{"formula": "Ho2UO6", "sg": "Immm", "xc": "r²SCAN", "remark": "4f levels left out", "E_form (SOC) [eV/atom]": -3.805}
{"formula": "Se2O5", "sg": "P21/c", "case": "O vacancy (V_{O}), 4e site (0.21, 0.61, 0.88)", "xc": "DD-RSH-CAM", "remark": "From another starting structure this defect rearranged the whole cell, so a lower form exists, its energies are upper limits, and its levels may be wrong", "(2+/0) defect level above the top of the valence band [eV]": 1.95, "(2+/0) defect level below the bottom of the conduction band [eV]": 4.54}
{"formula": "YFeCo", "sg": "Imma", "xc": "r2SCAN + spin-orbit coupling", "MAE per unit volume [MJ/m³]": 0.61, "MCA energy [meV per magnetic atom]": 0.092, "magnetic anisotropy field HK [T]": 2.1, "hardness parameter κ": 1.19, "theoretical maximum energy product [kJ/m³]": 108}
{"formula": "In0.25Al0.4375Ga0.3125N–In0.125Al0.3125Ga0.5625N heterointerface grown on GaN(10−10)", "xc": "HSE06 + spin-orbit coupling", "Ec(In0.125Al0.3125Ga0.5625N) - Ec(In0.25Al0.4375Ga0.3125N) [eV]": 0.214, "calculated Eg(In0.25Al0.4375Ga0.3125N) [eV]": 3.100}
{"formula": "ZrSe2", "sg": "P63mc", "xc": "r2SCAN + spin-orbit coupling", "remark": "The undoped crystal's own electrons and holes change the coefficient by 10 μV/K or more up to 10¹⁸ per cm³ at 600 K and up to 10¹⁹ at 900 K, and the second set's often at heavier doping and lower temperature too. Those values hang on the gap, and on giving electrons and holes the same relaxation time. r2SCAN usually makes a gap too narrow. HSE06 gives these bands a gap of 0.92 eV", "Seebeck coefficient Sa of the undoped material at 300 K [uV/K]": -27, "undoped c-axis Seebeck coefficient at 300 K [uV/K]": 1144}
{"formula": "body-centered cubic Na", "xc": "rVV10", "elastic modulus C33 [GPa]": 9.6}
{"formula": "Cs3RbAu2Sb2", "sg": "Pm", "xc": "r2SCAN+rVV10", "abs(CQ) for Au [MHz]": 681, "highest zero-field quadrupole resonance frequency of the Au nuclei [MHz]": 342}
{"formula": "TlMnVF6", "sg": "C2", "xc": "r2SCAN + spin-orbit coupling", "MAE per unit volume [MJ/m³]": 0.061, "MCA energy [meV per magnetic atom]": 0.029}
{"formula": "SrHgAl2Br8", "sg": "R-3", "xc": "r2SCAN+rVV10", "main component Vzz of the EFG tensor at Hg [×10²¹ V/m²]": 1.03, "Hg quadrupolar asymmetry parameter ηQ": 0.00}
{"formula": "AuSiP", "sg": "R3m", "case": "197Au Mössbauer spectrum", "xc": "r²SCAN", "Mössbauer quadrupole splitting of gold [mm/s]": -6.50, "main component Vzz of the EFG tensor at Au [×10²¹ V/m²]": -61.3, "Au quadrupolar asymmetry parameter ηQ": 0.00}
{"formula": "LaPdSb2", "sg": "P4/nmm", "xc": "r2SCAN+rVV10", "hyperbolic spectral bandwidth Δ(ħω) [eV]": 0.00}
{"formula": "Rb2PbHg2Se4", "sg": "C2/m", "xc": "r2SCAN+rVV10", "main component Vzz of the EFG tensor at Hg [×10²¹ V/m²]": 22.8, "Hg quadrupolar asymmetry parameter ηQ": 0.75, "abs(CQ) for Hg [MHz]": 214, "highest zero-field quadrupole resonance frequency of the Hg nuclei [MHz]": 116}
{"formula": "MnIrBr6", "sg": "P-31m", "xc": "r2SCAN+U+rVV10", "abs(CQ) for Ir [MHz]": 184, "highest zero-field quadrupole resonance frequency of the Ir nuclei [MHz]": 92.1}
{"formula": "Ba4Ag", "sg": "Fdd2", "xc": "r²SCAN", "Fermi-level spin polarization [%]": 33}
{"formula": "RhIrPdPt", "sg": "R3m", "case": "193Ir Mössbauer spectrum", "xc": "r²SCAN", "Mössbauer quadrupole splitting of iridium [mm/s]": 1.07, "main component Vzz of the EFG tensor at Ir [×10²¹ V/m²]": 6.91, "Ir quadrupolar asymmetry parameter ηQ": 0.00}
{"formula": "Hf3O3N2", "sg": "Cm", "case": "Nb-on-Hf substitution (Nb_{Hf}), 2a site, fractional coordinates 0.05, 0, 0.68, growth limit where the defect forms most readily", "xc": "r2SCAN with HSE06 band edges", "formation energy with the Fermi level at midgap [eV]": 0.81}
{"formula": "KHgF", "sg": "P4/nmm", "xc": "r2SCAN+rVV10 shifted to the HSE06 gap", "direct-transition absorption coefficient α(589 nm) [per μm]": 15}
{"formula": "Cu2AuZn5", "sg": "Fmmm", "case": "197Au Mössbauer spectrum", "xc": "r²SCAN", "Mössbauer quadrupole splitting of gold [mm/s]": -0.28, "main component Vzz of the EFG tensor at Au [×10²¹ V/m²]": -2.55, "Au quadrupolar asymmetry parameter ηQ": 0.55}
{"formula": "S28Te26Sb24Se22 glass", "xc": "r²SCAN", "εs": 21.866}
{"formula": "V3Al", "sg": "P4/mmm", "xc": "r2SCAN + spin-orbit coupling", "MAE per unit volume [MJ/m³]": -0.0055, "MCA energy [meV per magnetic atom]": -0.0010}
{"formula": "Ba5In4Te4S7", "sg": "Imm2", "xc": "r2SCAN + spin-orbit coupling", "intrinsic σ/τ along b at 900 K [×10¹⁸ per Ω m s]": 6.6e-05}
{"formula": "Rb4AgZn3F12", "sg": "Im-3m", "xc": "HSE", "calculated band gap [eV]": 1.17}
{"formula": "filled skutterudite CeFe4P12", "case": "temperature: 600 K", "xc": "r²SCAN", "κL [W/(m K)]": 9.7, "polycrystalline lattice thermal conductivity (100 nm grain size) [W/(m K)]": 7.1, "phononic thermal diffusivity [mm²/s]": 3.4}
{"formula": "NaAuO2", "sg": "Cmcm", "xc": "r²SCAN", "main component Vzz of the EFG tensor at Au [×10²¹ V/m²]": -7.86, "Au quadrupolar asymmetry parameter ηQ": 0.69}
{"formula": "chalcopyrite AgGaS2", "sg": "I-42d", "xc": "r²SCAN", "thermal expansion coefficient along the a axis at 300 K [×10⁻⁶ K⁻¹]": 13.5, "thermal expansion coefficient along the b axis at 300 K [×10⁻⁶ K⁻¹]": 13.5, "linear thermal expansion coefficient along the c axis at 300 K [×10⁻⁶ K⁻¹]": -5.1, "measured": "linear thermal expansion coefficient 20.1 10⁻⁶/K (in the basal plane, 298 to 973 K), linear thermal expansion coefficient -16.7 10⁻⁶/K (along c, 298 to 973 K)"}
{"formula": "NbVPt2", "sg": "P4/mmm", "xc": "r²SCAN", "main component Vzz of the EFG tensor at Pt [×10²¹ V/m²]": -9.22, "Pt quadrupolar asymmetry parameter ηQ": 0.04}
{"formula": "2H-MoS2", "sg": "P63/mmc", "case": "Sb on Mo's site", "xc": "HSE", "remark": "further charges may be stable", "(0/-) defect level above the top of the valence band [eV]": 0.23, "(0/-) defect level below the bottom of the conduction band [eV]": 1.10}
{"formula": "Fe2Co3Zn", "sg": "Cmmm", "xc": "r2SCAN + spin-orbit coupling", "MAE per unit volume [MJ/m³]": 0.16, "MCA energy [meV per magnetic atom]": 0.014, "magnetic anisotropy field HK [T]": 0.23, "hardness parameter κ": 0.25, "theoretical maximum energy product [kJ/m³]": 287}
{"formula": "IrCu2", "sg": "C2/m", "xc": "r²SCAN", "main component Vzz of the EFG tensor at Ir [×10²¹ V/m²]": 9.27, "Ir quadrupolar asymmetry parameter ηQ": 0.83, "abs(CQ) for Ir [MHz]": 183, "highest zero-field quadrupole resonance frequency of the Ir nuclei [MHz]": 101}
{"formula": "TbNpPo4", "sg": "Imm2", "xc": "r2SCAN+rVV10", "electronic density of states N(EF) with SO coupling [per eV per atom]": 0.32}
{"formula": "NbAs(001) (I41md) on GeTe(11-20) (R3m)", "xc": "r2SCAN+rVV10", "remark": "this method failed a lab check: work of separation", "work of separation [J/m²]": 1.01}
{"formula": "Pmmn CuTe(001) on Cmc21 Bi2SiO5(100)", "xc": "r2SCAN+rVV10 with HSE06 band edges", "remark": "this method failed a lab check: a barrier's change between two metals on one substrate", "Schottky barrier to the conduction band [eV]": 1.73}